HSE06 on r²SCAN+rVV10 geometries run on polar orthorhombic (Pca21) Hf0.5Zr0.5O2 with Mg on 3.12% of the cation sites, compensating vacancies on 1.56% of the O sites and uncompensated vacancies on 1.56% of the O sites, stress-free, one quasi-random Zr16Hf15MgO62 cell (remark: not checked against measurements) finished: calculated electronic band gap (counting any defect levels) = 2.40 eV
DFT (r2SCAN) run on Al2Sc (Fd-3m, cubic), suspended 1.19 nm diameter [110]-oriented nanowire, 33-atom Al22Sc11 repeat unit, axial transport at 300 K, atomic-sphere projection (remark: magnetic here, unlike the bulk, perhaps spuriously) finished: ballistic conductance projected onto the under-coordinated atoms, normalised to the total = 69.0 %
RPBE run on diffusion of the interstitial B along the (103)[010] symmetric tilt grain boundary in C11b MoSi2 (remark: not checked against measurements) finished: E_seg relative to the same defect in bulk MoSi2 (negative = bound) = -0.65 eV
r²SCAN + Landauer transport run on magnesium at a Σ3 (112)[1-10] symmetrical tilt grain boundary in face-centered cubic rhodium, substitutional solute on the Rh site, 5.65 atoms nm⁻² (remark: this method missed its lab check on pure metals' clean boundaries; the solute changed the boundary's structure; may not be converged) finished: ΔRA relative to the clean boundary = 0.243 fΩ m², specific resistance (resistance × area) = 0.610 fΩ m², mean electron reflectivity = 58.5 %, G/A (Landauer) = 0.9594 ×10¹⁵ S/m²